First-principles data

AgInW2O8 [P2/c]
functional: r2SCAN
rms displacement at 298 K (Ag, a): 0.091 Å
rms displacement at 298 K (Ag, b): 0.127 Å
rms displacement at 298 K (Ag, c): 0.120 Å
rms displacement at 298 K (In, a): 0.075 Å
rms displacement at 298 K (In, b): 0.079 Å
rms displacement at 298 K (In, c): 0.070 Å

Zr3Cu [P4/mmm]
functional: r2SCAN
rms displacement at 298 K (Zr, c): 0.085 Å
rms displacement at 298 K (Zr, perpendicular to c): 0.081 Å
rms displacement at 298 K (Cu, c): 0.116 Å
rms displacement at 298 K (Cu, perpendicular to c): 0.125 Å

Zn3BeTe4 [I-42m]
functional: r2SCAN+rVV10
rms displacement at 298 K (Zn, c): 0.115 Å
rms displacement at 298 K (Zn, perpendicular to c): 0.115 Å
rms displacement at 298 K (Be, c): 0.110 Å
rms displacement at 298 K (Be, perpendicular to c): 0.112 Å
rms displacement at 298 K (Te, c): 0.096 Å
rms displacement at 298 K (Te, perpendicular to c): 0.097 Å

RuIr3O8 [Immm]
functional: r2SCAN
rms displacement at 298 K (O, a): 0.055 Å
rms displacement at 298 K (O, b): 0.067 Å
rms displacement at 298 K (O, c): 0.065 Å

farringtonite Mg3(PO4)2
functional: r2SCAN
rms displacement at 298 K (O, a): 0.088 Å
rms displacement at 298 K (O, b): 0.083 Å
rms displacement at 298 K (O, c): 0.090 Å

LaNiO2(O2) [P-1]
functional: r2SCAN+U
rms displacement at 298 K (O, a): 0.096 Å
rms displacement at 298 K (O, b): 0.104 Å
rms displacement at 298 K (O, c): 0.091 Å

wurtzite-stannite Cu2CdSnS4
functional: r2SCAN
rms displacement at 298 K (Sn, a): 0.099 Å
rms displacement at 298 K (Sn, b): 0.098 Å
rms displacement at 298 K (Sn, c): 0.095 Å
rms displacement at 298 K (S, a): 0.106 Å
rms displacement at 298 K (S, b): 0.104 Å
rms displacement at 298 K (S, c): 0.101 Å

NASICON-type CsZr2(PO4)3
functional: r2SCAN
rms displacement at 298 K (Cs, c): 0.080 Å
rms displacement at 298 K (Cs, perpendicular to c): 0.170 Å
rms displacement at 298 K (Zr, c): 0.059 Å
rms displacement at 298 K (Zr, perpendicular to c): 0.067 Å
rms displacement at 298 K (P, c): 0.066 Å
rms displacement at 298 K (P, perpendicular to c): 0.072 Å

GaTe [R-3m]
functional: r2SCAN+rVV10
rms displacement at 298 K (Ga, c): 0.132 Å
rms displacement at 298 K (Ga, perpendicular to c): 0.122 Å
rms displacement at 298 K (Te, c): 0.137 Å
rms displacement at 298 K (Te, perpendicular to c): 0.112 Å

LaBi2O4I [P4/mmm]
functional: r2SCAN
rms displacement at 298 K (La, c): 0.095 Å
rms displacement at 298 K (La, perpendicular to c): 0.071 Å
rms displacement at 298 K (Bi, c): 0.084 Å
rms displacement at 298 K (Bi, perpendicular to c): 0.081 Å
rms displacement at 298 K (O, c): 0.102 Å
rms displacement at 298 K (O, perpendicular to c): 0.084 Å

CaRuO4 [P-1]
functional: r2SCAN
rms displacement at 298 K (O, a): 0.100 Å
rms displacement at 298 K (O, b): 0.099 Å
rms displacement at 298 K (O, c): 0.096 Å

KFe2S3 [Cmcm]
functional: r2SCAN
rms displacement at 298 K (K, a): 0.186 Å
rms displacement at 298 K (K, b): 0.217 Å
rms displacement at 298 K (K, c): 0.192 Å
rms displacement at 298 K (Fe, a): 0.119 Å
rms displacement at 298 K (Fe, b): 0.149 Å
rms displacement at 298 K (Fe, c): 0.100 Å

CsCr5S8 [C2/m]
functional: r2SCAN
rms displacement at 298 K (S, a): 0.080 Å
rms displacement at 298 K (S, b): 0.076 Å
rms displacement at 298 K (S, c): 0.082 Å

TiGeO4 [I-4m2]
functional: r2SCAN
rms displacement at 298 K (Ti, c): 0.056 Å
rms displacement at 298 K (Ti, perpendicular to c): 0.058 Å
rms displacement at 298 K (Ge, c): 0.055 Å
rms displacement at 298 K (Ge, perpendicular to c): 0.058 Å
rms displacement at 298 K (O, c): 0.066 Å
rms displacement at 298 K (O, perpendicular to c): 0.079 Å

KBiGeS4 [P21/c]
functional: r2SCAN+rVV10
rms displacement at 298 K (Ge, a): 0.098 Å
rms displacement at 298 K (Ge, b): 0.111 Å
rms displacement at 298 K (Ge, c): 0.118 Å
rms displacement at 298 K (S, a): 0.125 Å
rms displacement at 298 K (S, b): 0.139 Å
rms displacement at 298 K (S, c): 0.133 Å

MgZnSeS [P3m1]
functional: r2SCAN
rms displacement at 298 K (S, c): 0.099 Å
rms displacement at 298 K (S, perpendicular to c): 0.098 Å

Zr2Pd2GaSb [I-42d]
functional: r2SCAN
rms displacement at 298 K (Sb, c): 0.071 Å
rms displacement at 298 K (Sb, perpendicular to c): 0.068 Å

Na5OsO6 [C2/m]
functional: r2SCAN
rms displacement at 298 K (O, a): 0.084 Å
rms displacement at 298 K (O, b): 0.083 Å
rms displacement at 298 K (O, c): 0.085 Å

BaCa2V2O8 [R-3]
functional: r2SCAN
rms displacement at 298 K (Ba, c): 0.070 Å
rms displacement at 298 K (Ba, perpendicular to c): 0.109 Å
rms displacement at 298 K (Ca, c): 0.100 Å
rms displacement at 298 K (Ca, perpendicular to c): 0.092 Å
rms displacement at 298 K (V, c): 0.075 Å
rms displacement at 298 K (V, perpendicular to c): 0.075 Å

La3SbO7 [Cmcm]
functional: r2SCAN
rms displacement at 298 K (O, a): 0.100 Å
rms displacement at 298 K (O, b): 0.090 Å
rms displacement at 298 K (O, c): 0.081 Å

CsSeCN [Pnma]
functional: r2SCAN+rVV10
rms displacement at 298 K (Cs, a): 0.191 Å
rms displacement at 298 K (Cs, b): 0.165 Å
rms displacement at 298 K (Cs, c): 0.183 Å
rms displacement at 298 K (C, a): 0.176 Å
rms displacement at 298 K (C, b): 0.161 Å
rms displacement at 298 K (C, c): 0.167 Å

La2MgMnO6 [R-3]
functional: r2SCAN+U
rms displacement at 298 K (La, c): 0.076 Å
rms displacement at 298 K (La, perpendicular to c): 0.074 Å
rms displacement at 298 K (Mg, c): 0.067 Å
rms displacement at 298 K (Mg, perpendicular to c): 0.068 Å
rms displacement at 298 K (Mn, c): 0.056 Å
rms displacement at 298 K (Mn, perpendicular to c): 0.056 Å

Sr2Cr3O8 [P-1]
functional: r2SCAN+U
rms displacement at 298 K (Sr, a): 0.084 Å
rms displacement at 298 K (Sr, b): 0.085 Å
rms displacement at 298 K (Sr, c): 0.082 Å
rms displacement at 298 K (Cr, a): 0.064 Å
rms displacement at 298 K (Cr, b): 0.071 Å
rms displacement at 298 K (Cr, c): 0.072 Å

Ag6CoF12 [P-1]
functional: r2SCAN+U
rms displacement at 298 K (F, a): 0.162 Å
rms displacement at 298 K (F, b): 0.162 Å
rms displacement at 298 K (F, c): 0.165 Å

Cd3TeSe2 [Fdd2]
functional: r2SCAN+rVV10
rms displacement at 298 K (Se, a): 0.137 Å
rms displacement at 298 K (Se, b): 0.130 Å
rms displacement at 298 K (Se, c): 0.131 Å

β-ZnP2
functional: r2SCAN
rms displacement at 298 K (Zn, a): 0.090 Å
rms displacement at 298 K (Zn, b): 0.093 Å
rms displacement at 298 K (Zn, c): 0.091 Å
rms displacement at 298 K (P, a): 0.080 Å
rms displacement at 298 K (P, b): 0.081 Å
rms displacement at 298 K (P, c): 0.080 Å

Ga2TiO5 [C2/c]
functional: r2SCAN
rms displacement at 298 K (O, a): 0.079 Å
rms displacement at 298 K (O, b): 0.073 Å
rms displacement at 298 K (O, c): 0.074 Å

orthorhombic MnNiSi
functional: r2SCAN
rms displacement at 298 K (Mn, a): 0.070 Å
rms displacement at 298 K (Mn, b): 0.072 Å
rms displacement at 298 K (Mn, c): 0.068 Å
rms displacement at 298 K (Ni, a): 0.066 Å
rms displacement at 298 K (Ni, b): 0.065 Å
rms displacement at 298 K (Ni, c): 0.064 Å

MnAlO(PO4) [P21/c]
functional: r2SCAN+U
rms displacement at 298 K (Mn, a): 0.101 Å
rms displacement at 298 K (Mn, b): 0.080 Å
rms displacement at 298 K (Mn, c): 0.093 Å
rms displacement at 298 K (Al, a): 0.076 Å
rms displacement at 298 K (Al, b): 0.073 Å
rms displacement at 298 K (Al, c): 0.076 Å

MgMoO4 [Cmcm]
functional: r2SCAN
rms displacement at 298 K (Mg, a): 0.084 Å
rms displacement at 298 K (Mg, b): 0.085 Å
rms displacement at 298 K (Mg, c): 0.081 Å
rms displacement at 298 K (Mo, a): 0.066 Å
rms displacement at 298 K (Mo, b): 0.070 Å
rms displacement at 298 K (Mo, c): 0.080 Å

Ca3Mn2Ge3O12 garnet [I41/a]
functional: r2SCAN+U
rms displacement at 298 K (Ca, c): 0.079 Å
rms displacement at 298 K (Ca, perpendicular to c): 0.081 Å
rms displacement at 298 K (Mn, c): 0.064 Å
rms displacement at 298 K (Mn, perpendicular to c): 0.066 Å
rms displacement at 298 K (Ge, c): 0.064 Å
rms displacement at 298 K (Ge, perpendicular to c): 0.068 Å

Li3AuO3 [P42/mnm]
functional: r2SCAN
rms displacement at 298 K (Li, c): 0.103 Å
rms displacement at 298 K (Li, perpendicular to c): 0.134 Å
rms displacement at 298 K (Au, c): 0.082 Å
rms displacement at 298 K (Au, perpendicular to c): 0.075 Å
rms displacement at 298 K (O, c): 0.095 Å
rms displacement at 298 K (O, perpendicular to c): 0.088 Å